{"formula": "ordered CuCdS0.5Se1.5", "sg": "No. 65", "case": "keeping the Cu2Ge2SSe3 lattice", "xc": "r2SCAN-L", "density of states within about 0.2 eV of the Fermi level [states/eV per atom]": 0.485}
{"formula": "Rb2TaBr6", "sg": "No. 225", "xc": "DFT (LDA)", "calculated band gap [eV]": 0.00}
{"formula": "ZrNb3Si2", "sg": "No. 42", "case": "biaxial ε∥ = -1%, (010) plane", "xc": "DFT-PBEsol", "volume [Å³ per atom]": 16.4}
{"formula": "LaGeNbO6", "sg": "No. 163", "xc": "DD-PBE0", "calculated band gap [eV]": 5.37}
{"formula": "Ti3MoCu2", "sg": "No. 164", "xc": "EAM (force field)", "remark": "without LO-TO splitting", "highest zone-center phonon frequency [cm⁻¹]": 273}
{"formula": "Li2HgSiSe4", "sg": "I-42m", "xc": "DFT-r2SCAN", "elastic Debye temperature [K]": 212.7}
{"formula": "CdSnBr6", "sg": "P-3", "xc": "DFT (LDA)", "remark": "doubtful: it includes the strain energy of another functional's geometry", "energy relative to the R-3 order [meV/atom]": 8.308}
{"formula": "Co2Ag", "sg": "I4/mmm", "xc": "DFT-PBEsol", "net magnetic moment [μB per atom]": 1.07}
{"formula": "C10H6N4O4", "sg": "No. 69", "case": "P = 0.5 GPa", "xc": "PET-MAD-S 1.6+D3(BJ) (machine-learned potential)", "remark": "without LO-TO splitting", "highest zone-center phonon frequency [cm⁻¹]": 3192}
{"formula": "Rh4CoAl5", "sg": "No. 123", "xc": "DFT-HSE06", "transverse speed of sound in a polycrystal [km/s]": 3.913, "elastic Debye temperature [K]": 551.7}
{"formula": "MnNi6Hg", "sg": "No. 187", "xc": "PET-OMat-S (machine-learned potential)", "lowest optical phonon at the zone centre (negative if imaginary) [cm⁻¹]": 83.15}
{"formula": "C2H2N2S", "sg": "No. 62", "case": "P = 8 GPa", "xc": "r2SCAN+D3(BJ)", "calculated smallest direct gap [eV]": 2.115}